{"formula": "otherwise uncovered (001) face of silicon in its 2×1 reconstruction", "case": "band of the Ge-H stretch of GeH bonded to Ge and two Si (2 modes per cell) at the reacting site before the step H* + H* → H2(g) (at the two atoms of one dimer (Ge-H and Ge-H)), cell area 2.4 nm²", "xc": "GGA-PBEsol", "remark": "not checked against measurements", "infrared intensity (per cell, field normal to the surface) [km/mol]": 35}
{"formula": "a-SiO₂ with 4.1 surface OH sites per nm²", "case": "band of the antisymmetric C-H stretch of CH3 bonded to N (the higher in wavenumber of 2 such; one mode per cell) at the reacting site before the step O-H* + O-SiMe2(NMe2)* → (O)2SiMe2* + HNMe2 (earlier: SiMe2(NMe2)2 binds at O-H and loses NMe2 as HNMe2), cell area 1.5 nm²", "xc": "GGA-PBEsol", "remark": "not checked against measurements; one small patch, and a learned potential made the glass; rough, from few k-points", "infrared intensity (per cell, summed over both in-plane directions) [km/mol]": 4.9}